DFT results

Calculations on the (101) surface of Pt2Ni3 [I4/mmm] (10.6 Å film) with PBEsol yield an E_vac − EF of 4.9 eV. With r2SCAN, we obtain for Nb2SC MAX phase(11-20) [P63/mmc] (8.2 Å film) a near-Fermi-level density of states (DOS, window half-width ≈ 0.2 eV) of 0.485 states/eV per atom. Calculations on a sheet of orthorhombic SiTe [Cmc21] (3 layers) with rev-vdW-DF2 yield an ionization potential (IP) of 4.5 eV. With HSE06, we obtain for a manganese substitutional on tin in stannite Cu2CdSnS4 (1 in 4) (remark: doubtful: it includes the strain energy of another functional's geometry) a substitution energy of 0.6 eV. Calculations on a neutral I vacancy (site 2 of 2) in Cs2NbClI5 [I4mm] (36-atom cell, from the pure elements) with PBEsol yield a defect formation enthalpy ΔHf of 1.8 eV. Calculations on orthorhombic ordered Zr0.5Ti2.5Sn [Pmm2] with vdW-DF-cx (remark: doubtful: it includes the strain energy of another functional's geometry) yield a mixing energy relative to Ti3Sn and Zr3Sn in the Pmmn structure of 28.42 meV/atom. Calculations on a gold substitutional on platinum in a sheet of PtPdTe3S (1 in 4) with r2SCAN+rVV10 (remark: doubtful) yield an E_vac − EF of 4.5 eV. With MACE-MPA-0 (machine-learned potential), we obtain for Hf substituting for Ti in Ti2GaC MAX phase [P63/mmc] (1 in 16) a substitution energy of 0.2 eV. With optB88-vdW, we obtain for a vanadium substitutional on tantalum in trigonal ZrTaS2Te2 [P3m1] (1 in 4) (remark: doubtful: it includes the strain energy of another functional's geometry) a substitution energy of -0.3 eV. With HSE06, we obtain for a (001) film of CaNiIn2 (about 8 Å thick, with Sn for the outermost In) an E_vac − EF of 4.2 eV. With r2SCAN+SOC, we obtain for Zr substituting for Y in Y2Au3Ga4Al [C222] (1 in 6) a near-Fermi-level density of states (DOS, window half-width ≈ 0.4 eV) of 0.328 states/eV per atom. Calculations on a neutral selenium vacancy in rhombohedral ordered MgSe0.5Te0.5 [R3m] (52-atom cell, from the pure elements) with PET-OMAD-S (machine-learned potential) yield a defect formation enthalpy ΔHf of 4.0 eV. Calculations on a (11-20) film of Mg2YAs2 (about 11 Å thick (on the ordered crystal's own axes), with Al for the outermost Mg) with HISS+SOC yield a calculated energy band gap of 0.0 eV. Calculations on hexagonal Mg3La3Au2In(10-10) [P-62m] (19.6 Å film) with HISS yield a calculated energy band gap of 0.0 eV. Calculations on tetragonal TiNb2(1 0 1) [I4/mmm] (12.4 Å film) with LDA yield an E_vac − EF of 3.8 eV. With PET-OMat-S (machine-learned potential), we obtain for a neutral selenium vacancy (site 3 of 8) in triclinic TiSn2PtSe8 [P1] (24-atom cell, from the pure elements) (remark: doubtful: it includes the strain energy of another functional's geometry) a defect formation enthalpy ΔHf of 0.8 eV.